Crystal & Symmetry & System & Method & Result & observed \\
\hline
3R-niobium(IV) selenide & - & nanosheet, 1L nanosheet & rev-vdW-DF2 & density of states within about 0.2 eV of the Fermi energy 0.895 states/eV per atom & - \\
cinnabar-type CdTe & P3221 & (10-10) surface, 9.3 Å film & GGA-PBE & electron affinity χ 4.4 eV & CdTe (cubic, F-43m): electron affinity = 4.28 eV \\
vacancy-ordered double perovskite caesium hexachloroplumbate(IV) & Fm3̄m, cubic & - & GGA-PBE & calculated smallest valence-to-conduction band gap at the same k-point 1.452 eV & - \\
SnSiO4 & Cmmm & neutral Si vacancy, under +2% of biaxial strain in the (001) plane ({001} on the underlying tetragonal axes), 24-atom cell & GGA-PBEsol & total magnetic moment per cell 3.969 μB; maximum local spin moment 0.493 μB & - \\
tin monocarbide & P6₃mc, hexagonal & - & vdW-DF-C09 & calculated smallest valence-to-conduction band gap at the same k-point 1.107 eV & - \\
delafossite CuInO2 & R-3m & Co substituting for Cu, 1 in 7 & GGA-PBEsol & total magnetic moment per cell 2.072 μB; maximum local spin moment 1.981 μB & - \\
LaYTaNbO₈ & C2, monoclinic & - & HSE06@PBE & calculated energy band gap 5.6 eV & - \\
ε-GaTe & P-6m2 & sheet, 1 layer & GGA-PBE & electron affinity χ 3.8 eV & - \\